DFT results

- AgCu2Sn (Amm2), -0.75% biaxial strain in the (100) plane: PBEsol lattice parameter along the a axis 4.406 Å, unit-cell parameter b 5.617 Å, lattice parameter c 9.876 Å, density 9.610 g/cc, average nearest-neighbour interatomic distance 2.686 Å, minimum first-shell coordination distance d_min of Cu 2.610 Å
- HfGeO₄ (hafnium germanate) (I4̄m2), at 6 GPa: PBEsol lowest zone-center optical phonon frequency (negative if imaginary) 149.1 cm-1
- Hg₅S₄Se (Cm): PET-OMat-S (machine-learned potential) cell volume per atom 27.7 Å³/atom
- ScMnCo (Amm2): PBE (remark: doubtful) d_max from Mn to its first coordination shell 2.518 Å
- CdGeAs₂ (cadmium germanium diarsenide) (Aem2), ε_biax = +1.6% in the (100) plane: PET-MAD-S 1.6 (machine-learned potential) energy relative to the unstrained structure 4.498 meV/atom, average in-plane stress (tensile positive) 1.729 GPa
- Sn₂CuPd₅ (Pmm2): PBE (remark: doubtful: it includes the strain energy of another functional's geometry) formation energy per atom -0.41 eV/atom
- ZnCdSSe (Pmm2): PBE (remark: without LO-TO splitting) ω_max(Γ) 255 cm-1
- InSc₂YN₄ (P4mm): PBE formation energy per atom -1.27 eV/atom